First-principles data

Formula	Space group	Method	Remark	Result	observed
V6O13	C2/m, #12	r2SCAN+rVV10//rev-vdW-DF2	not checked against measurements; open d shells are described poorly without a U	E_form -2.63 eV/atom	formation enthalpy -1062 kcal/mol, or -2.424 eV/atom (298 K)
HfN	Fm-3m, #225	r2SCAN+rVV10 on rescaled r2SCAN geometries	-	E_form -2.01 eV/atom	formation enthalpy -88.2 kcal/mol, or -1.91 eV/atom (B1, 298 K)
MoO2I2	C2/c, #15	optB88-vdW//rev-vdW-DF2	not checked against measurements; has imaginary modes	E_form (from solid Mo and O₂ gas and I₂ gas) -1.45 eV/atom	-
beta-MoCl3	-	r2SCAN+rVV10//rev-vdW-DF2	not checked against measurements; open d shells are described poorly without a U	E_form -1.25 eV/atom	MoCl3 (monoclinic): formation enthalpy -393 kJ/mol, or -1.02 eV/atom (298 K)
orthorhombic PtF6	Pnma	rev-vdW-DF2	not checked against measurements; open d shells are described poorly without a U	E_form -1.17 eV/atom	-
Ta3Br7	Cmce	optB88-vdW//rev-vdW-DF2	not checked against measurements	E_form (from solid Ta and Br₂ gas) -1.17 eV/atom	-
Ir2Si	Pnma, #62	RPBE//rev-vdW-DF2	-	E_form -0.45 eV/atom	-
HfI4	C2/c	RPBE//rev-vdW-DF2	not checked against measurements; has imaginary modes	E_form (from solid Hf and I₂ gas) -0.91 eV/atom	-